Simulation summary

Task: estimate the LDA result for a sheet of InGaSe2 (+1.6% uniaxial strain along a shortest lattice vector) (remark: doubtful).
Answer: ionization energy 5.94 eV

Q: What does HSEsol give for an atomically thin sheet of InSbSTe2 (in the BiSbSTe2 lattice) (remark: doubtful)?
A: The ionization energy is 6.03 eV.